Computed values

## Im-3m Mo(110) on Fm-3m HfO2(111)
r²SCAN+rVV10 results
remark: this method failed a lab check: work of separation
W_sep: 1.63 J m⁻²

## NiGe(101)/RbLuS2(0001) junction
r²SCAN+rVV10 results
remark: this method failed a lab check: work of separation
W_sep: 0.43 J m⁻²